DFT (r2SCAN) predicts that GaAs (space group P42/mnm) (+3.6% biaxial strain in the (001) plane) has a strain energy of 24.84 meV/atom and a mean biaxial stress (tension positive) of 4.421 GPa. DFT (PBEsol) predicts that InAl2BN4 (space group P-42m) (+1.2% uniaxial strain along [001]) has a strain energy of 0.929 meV/atom and a tension-positive uniaxial stress of 2.554 GPa. DFT (r2SCAN) gives calcium cadmium zinc sulfide (CaCdZn2S4) (space group Amm2) (-0.75% uniaxial strain along [100]) a strain energy of 0.257 meV/atom and a tension-positive uniaxial stress of -0.472 GPa. MS-B86bl predicts that Ra1 S1 Sr1 Te1 (space group R3m) (+3% uniaxial strain along [0001], other dimensions held) has a strain energy of 5.557 meV/atom and a tension-positive uniaxial stress of 1.677 GPa. DFT (PBEsol) predicts that cadmium mercury zinc telluride (CdHgZn2Te4) (space group Cm) (-1% uniaxial strain along [100]) has a strain energy of 0.592 meV/atom and a tension-positive uniaxial stress of -0.612 GPa. DFT (PBEsol) predicts that Y3CuSnS7 (space group P63) (+2% biaxial strain in the (0001) plane) has a strain energy of 3.570 meV/atom and a mean biaxial stress (tension positive) of 1.386 GPa. GFN1-xTB (tight binding) predicts that Ge1 Si4 Sn3 (space group P2) (-1.2% uniaxial strain along [001]) has a strain energy of 0.648 meV/atom and a tension-positive uniaxial stress of -0.672 GPa. SevenNet-l3i5 (machine-learned potential) predicts that LiNbO3-type ZnSnO3 (space group R3c) (+1.5% uniaxial strain along [0001]) has a strain energy of 1.421 meV/atom and a tension-positive uniaxial stress of 2.603 GPa. DFT (LDA) predicts that cubic InN (-1.2% uniaxial strain along [111]) has a strain energy of 1.487 meV/atom and a tension-positive uniaxial stress of -2.491 GPa. PET-MAD-S 1.6 (machine-learned potential) predicts that B2 PdAl (space group Pm-3m) (+2.4% biaxial strain in the (001) plane) has a strain energy of 5.698 meV/atom and a mean biaxial stress (tension positive) of 2.741 GPa. Hartree-Fock gives TaNbAsP (space group Pc) (+1.5% biaxial strain in the (010) plane, other dimensions held) a strain energy of 10.93 meV/atom and a mean biaxial stress (tension positive) of 6.582 GPa. hybrid DFT (HSE06) predicts that ε-Au3In (+1.5% biaxial strain in the (001) plane, other dimensions held) (remark: doubtful) has a strain energy of 6.805 meV/atom.